Calculated properties

| Compound | System | Theory | Remark | Highest filled level relative to the polar Pca21 film's (aligned at the anions) [eV] | Lowest empty level relative to the polar Pca21 film's (aligned at the anions) [eV] |
|---|---|---|---|---|---|
| tetragonal (P42/nmc) ZrO2 with Ge on 6.25% of the cation sites | clamped to the polar phase's (001) plane at -1% biaxial strain, in its own lowest orientation, one quasi-random Zr30Ge2O64 cell | HSE06 on r2SCAN+rVV10 geometries | not checked against measurements | -0.15 | 0.33 |
| Pca2₁ ZrO₂ with 6.25% Sc on cation sites, compensated by vacancies on 1.56% of O sites | clamped to the polar phase's (001) plane at +1% biaxial strain, in its own lowest orientation, one quasi-random Zr30Sc2O63 cell | HSE06 on r2SCAN+rVV10 geometries | not checked against measurements | -0.01 | 0.02 |
| monoclinic (P21/c) HfO2 with Ti on 6.25% of the cation sites | clamped to the polar phase's (111) plane at 0% biaxial strain, in its own lowest orientation, one quasi-random Hf30Ti2O64 cell | HSE06 on r2SCAN+rVV10 geometries | not checked against measurements; the monoclinic phase is strongly distorted | -0.15 | 0.14 |
| Sr-doped Pbcn HfO₂ (3.12 cat.% Sr) with compensating O vacancies on 1.56% of O sites | clamped to the polar phase's (001) plane at -1% biaxial strain, in its own lowest orientation, one quasi-random Hf31SrO63 cell | HSE06 on r2SCAN+rVV10 geometries | not checked against measurements | -0.24 | -0.20 |
| orthorhombic HfO₂ (space group Pbca, antipolar) | clamped to the polar phase's (111) plane at -1% biaxial strain, in its own lowest orientation | HSE06 on r2SCAN+rVV10 geometries | not checked against measurements | -0.13 | -0.20 |
| P21/c ZrO₂ with 3.12% of the cations replaced by Sr, charge-balanced by O vacancies at 1.56% site concentration | clamped to the polar phase's (001) plane at -3% biaxial strain, in its own lowest orientation, one quasi-random Zr31SrO63 cell | HSE06 on r2SCAN+rVV10 geometries | not checked against measurements | -0.11 | -0.01 |
| ZrO₂, tetragonal, S.G. P42/nmc, 6.25% of cation sites occupied by Si | clamped to the polar phase's (001) plane at -1% biaxial strain, in its own lowest orientation, one quasi-random Zr30Si2O64 cell | HSE06 on r2SCAN+rVV10 geometries | not checked against measurements; the tetragonal cell is distorted, and is tetragonal only on average | -0.20 | 0.26 |
| P21/c Hf₀.₅Zr₀.₅O₂ with 6.25% of the cations replaced by Ga, charge-balanced by O vacancies at 1.56% site concentration | clamped to the polar phase's (111) plane at +2% biaxial strain, in its own lowest orientation, one quasi-random Hf15Zr15Ga2O63 cell | HSE06 on r2SCAN+rVV10 geometries | not checked against measurements | -0.12 | 0.14 |
| antipolar orthorhombic (Pbca) Hf0.5Zr0.5O2 with Ce on 6.25% of the cation sites | clamped to the polar phase's (111) plane at +1% biaxial strain, in its own lowest orientation, one quasi-random Hf15Zr15Ce2O64 cell | HSE06 on r2SCAN+rVV10 geometries | not checked against measurements | -0.09 | -0.02 |
| tetragonal (P42/nmc) Hf0.5Zr0.5O2 with Gd on 6.25% of the cation sites and compensating vacancies on 1.56% of the O sites | clamped to the polar phase's (001) plane at -2% biaxial strain, in its own lowest orientation, one quasi-random Hf15Zr15Gd2O63 cell | HSE06 on r2SCAN+rVV10 geometries | not checked against measurements; 4f levels left out | -0.05 | 0.74 |
| Ba-doped antipolar orthorhombic Pbca ZrO₂ with 3.12% Ba on the cation sites and 1.56% charge-compensating O vacancies on the O sites | clamped to the polar phase's (001) plane at 0% biaxial strain, in its own lowest orientation, one quasi-random Zr31BaO63 cell | HSE06 on r2SCAN+rVV10 geometries | not checked against measurements | -0.08 | -0.04 |
| tetragonal ZrO₂ (P42/nmc) | clamped to the polar phase's (111) plane at -3% biaxial strain, in its own lowest orientation | HSE06 on r2SCAN+rVV10 geometries | not checked against measurements; the tetragonal cell is distorted, and is tetragonal only on average | -0.27 | 0.00 |
| Gd-doped antipolar orthorhombic Pbca ZrO₂ with 6.25% Gd on the cation sites and 1.56% charge-compensating O vacancies on the O sites | clamped to the polar phase's (111) plane at -1% biaxial strain, in its own lowest orientation, one quasi-random Zr30Gd2O63 cell | HSE06 on r2SCAN+rVV10 geometries | not checked against measurements; 4f levels left out | -0.10 | -0.30 |
| monoclinic (P21/c) Hf0.5Zr0.5O2 with Mg on 3.12% of the cation sites and compensating vacancies on 1.56% of the O sites | clamped to the polar phase's (111) plane at 0% biaxial strain, in its own lowest orientation, one quasi-random Zr16Hf15MgO63 cell | HSE06 on r2SCAN+rVV10 geometries | not checked against measurements; the monoclinic phase is strongly distorted | -0.11 | 0.13 |
| Ti-doped Pbcn Hf₀.₅Zr₀.₅O₂ (6.25 cat.% Ti) | clamped to the polar phase's (001) plane at 0% biaxial strain, in its own lowest orientation, one quasi-random Hf15Zr15Ti2O64 cell | HSE06 on r2SCAN+rVV10 geometries | not checked against measurements | -0.33 | 0.12 |
| tetragonal P42/nmc Hf₀.₅Zr₀.₅O₂ with La substituting 6.25% of the cation sites and charge-compensating vacancies on 1.56% of the O sites | clamped to the polar phase's (111) plane at 0% biaxial strain, in its own lowest orientation, one quasi-random Hf15Zr15La2O63 cell | HSE06 on r2SCAN+rVV10 geometries | not checked against measurements; the tetragonal cell is distorted, and is tetragonal only on average | -0.06 | 0.54 |